Simulation summary

Task: estimate the DFT (r2SCAN) result for orthorhombic Y6Ir5 [No. 71].
Answer: shortest Y–Ir bond length 2.94 angstrom

Q: What does DFT (r2SCAN) give for cubic TaNbVW [No. 216]?
A: The shortest Nb–V bond length is 2.78 angstrom, the shortest Ta–V bond length is 2.78 angstrom and the shortest Ta–W bond length is 2.78 angstrom.

Q: What does r2SCAN+rVV10 give for rhombohedral Cs6PbCl8 [No. 148]?
A: The shortest Pb–Cl bond length is 2.90 angstrom and the shortest Cs–Cl bond length is 3.44 angstrom.

Q: What does DFT (r2SCAN) give for ScVB4 [P6/mmm]?
A: The shortest B–B distance is 1.75 angstrom, the shortest V–B bond length is 2.32 angstrom and the shortest Sc–B bond length is 2.50 angstrom.